Computed values

With PBEsol ΔSCF on r2SCAN+rVV10 geometries, we obtain for a C atom (bonded to 3 H and C) of intact adsorbed EtOH on clean Cu(100) (coverage 0.99 per nm²) (remark: not checked against measurements; the hole is probably overscreened in this small cell) a core-level C 1s binding-energy shift (relative to C bonded to 3 H and C in gaseous EtOH, after adding the adsorbate-free surface's work function) of -1.17 eV.

Calculations on an indium-on-beryllium substitution in α-beryllium monoxide (charge -1, no free-carrier scattering, averaged over directions) with PBEsol (partly with r2SCAN force constants) + T-matrix and Boltzmann transport (remark: the same calculation in r2SCAN missed its lab check on dopants that give free carriers; the defect's scattering is probably a little low; from a small supercell, whose images affect the defect strongly) yield a lattice thermal conductivity at 300 K (1e17 defects/cm³) of 369 W/(m K), a lattice thermal conductivity at 300 K (1e18 defects/cm³) of 356 W/(m K), a lattice thermal conductivity at 300 K (1e19 defects/cm³) of 280 W/(m K), a lattice thermal conductivity at 300 K (1e20 defects/cm³) of 109 W/(m K) and a lattice thermal conductivity at 300 K (1e21 defects/cm³) of 24.4 W/(m K).

Calculations on the reaction ScCp3(g) + 6 [AlH(CH3)2]2(g) → Al3Sc(s) + 3 AlCp(g) + 6 Al(CH3)3(g) + 3 H2(g) + 6 CH4(g) with ωB97M-V with measured sublimation enthalpies and rev-vdW-DF2's formation energy of the solid (remark: this method missed its lab check) yield a reaction enthalpy at 298 K of 3.60 eV.

With ωB97M-V//ωB97X-D3(BJ), we obtain for the reaction SnH2(OH2)(g) → SnH2(g) + H2O(g) (remark: not checked against measurements) a bond dissociation energy at 0 K of 0.48 eV.

Calculations on an O atom (neighbours Zn at 2.00 Å (which has 4 O), Zn at 2.04 Å (4 O), In at 2.11 Å (5 O), In at 2.29 Å (5 O)) in a-InZnO (In:Zn = 1:1) (defect-free, quenched sample 4) with r2SCAN ΔSCF (remark: not checked against measurements; a learned potential made the glass) yield a core-level O 1s binding-energy shift (relative to its element's mean in the defect-free film) of 0.40 eV.

Calculations on a pair made of a carbon-on-oxygen substitution and a tantalum-on-hafnium substitution in monoclinic hafnium(IV) oxide (charge -1, at a 4-fold site of O, C1 symmetry, local vibrational mode: the only one, mainly a stretch of Ta-C) with DFT-r2SCAN (remark: its lab check passed, but had no case like this) yield a harmonic wavenumber of 917 cm-1 and a harmonic wavenumber (¹³C in place of ¹²C at the defect's C) of 888 cm-1.

With HSE06 on r2SCAN geometries, we obtain for a Zn atom (bonded to 5 O; 3.19 Å from the defect) at an O vacancy (charge +2; the missing O was bonded to 1 In, 2 Ga and 1 Zn; nearest metals In at 2.3 Å, Zn at 2.3 Å, Ga at 2.4 Å, Ga at 2.7 Å and Ga at 2.9 Å) in a-InGaZnO4 (remark: such values missed their lab check; a learned potential made the glass; includes a lasting rearrangement of the glass; the sign means little, as η is near 1) a quadrupole coupling C_Q of ⁶⁷Zn of 21.8 MHz.

Calculations on the aqueous cleavage of the Si-O bond of Si(OH)F2-OSiH3 (a cluster model of SiO2) by H2SO4 (3 further explicit waters, etchant at 1 mol/L, its parts already together, associative path) with ωB97M-V/SMD//B3LYP-D4 (remark: this method missed its lab check) yield an electronic energy of the product complex relative to the separated reactants of -16.4 kJ/mol.

Calculations on H adatom on Mo(110) precovered with 1.1 C6H6 per nm² (1.75 nm² cell) with r2SCAN+rVV10//rev-vdW-DF2 (remark: the same calculation in rev-vdW-DF2 missed its lab check on clean surfaces) yield a formation energy (against H2(g)) of -0.83 eV.

Calculations on near-interface V_N, Si3N4 on the polar faces of Al0.25Ga0.75N (3.7 Å into the amorphous Si3N4 from interface 2, the N face, (000-1), of Al0.25Ga0.75N against Si3N4, at a site bonded to 3 Si) with DFT-r2SCAN (remark: one site in one model; a metastable level in HSE06; the glass itself may hold the carrier; includes a wider rearrangement of the stack; the defect moves or rebonds away from this site; not converged with the cell's size; the same calculation in HSE06 missed its lab check) yield a transition level above valence band of Al0.25Ga0.75N (+3/+2) of 2.16 eV.

With ωB97M-V//r2SCAN+rVV10, we obtain for HNEtMe adsorbed on α-quartz SiO2(0001) with 9.7 geminal silanols per nm² (coverage 0.70 per nm², intact) (remark: the same calculation in r2SCAN+rVV10 missed its lab check; at best metastable, as a reacted form is lower in r2SCAN+rVV10) an adsorption energy (negative if bound) of -0.69 eV.

With B2GP-PLYP-D3(BJ)//ωB97X-D3(BJ), we obtain for the gas-phase dissociative electron attachment e⁻ + CoOF → CoO + F⁻ (remark: not checked against measurements; spin-contaminated) a thermochemical threshold energy at 0 K of 2.33 eV.